crystal; symmetry; case; method; volume [Å³ per atom]
InSbSSe2; P3m1, No. 156; uniaxial strain ∥ [11-20]: +0.5%; r2SCAN+D3(BJ); 25.4
Cu3Au2; C2/m, No. 12; -; SOGGA; 13.6